DFT results

compound, system, functional, remark, Ea relative to separately adsorbed reactants [eV]
adsorbate reaction SiF* + H* ⟶ HF* + Si* on the (0001) surface of ruthenium, -, r²SCAN+rVV10//rev-vdW-DF2, the same calculation in rev-vdW-DF2 missed its lab check, 2.61
the reaction AlH3F* + WOF3* → WHOF3* + AlH2F* on W(110), -, optB88-vdW//rev-vdW-DF2, "the same calculation in rev-vdW-DF2 missed its lab check; the saddle is only one stage's, and another may be higher; DFT didn't follow the whole path", 1.37
the reaction Rh(CH2CHCH2)3* + O* → Rh(CH2CHCH2)2* + CH2CHCH2O* on Rh(111) precovered with 5.1 O per nm², 1.57 nm² cell, optB88-vdW//rev-vdW-DF2, "the same calculation in rev-vdW-DF2 missed its lab check on clean surfaces' barriers; the barrier may be too high, as the path starts above the reactants' lowest state; the barrier may be too low, as DFT didn't follow the whole path; DFT didn't follow the whole path", 1.97
c-[CH₂CHCHCHCHCHCHCH]* + O* → c-[CCHCH₂CHCHCHCHCH]* + OH* on Cu(111), -, rev-vdW-DF2, this method missed its lab check, 0.97